Calculated properties

1. Pt(CH₃)₂(CO)₂/H₂O thermal ALD process for Pt on Pt(111), doses: 10 Pa for 2 s then 100 Pa for 10 s, with 5 s purges: a mean-field microkinetic model on r2SCAN+rVV10//rev-vdW-DF2 (worse than guessing on published processes) (remark: this model missed its lab check; the model has no sink for the precursor's carbon, so any that stays limits growth; saturation is unsure, as dense layers rebuild the surface; self-limited growth) net Pt atom uptake per ALD cycle at 300 °C 6.4 atoms/nm², net Pt atom uptake per ALD cycle at 400 °C 5.4 atoms/nm²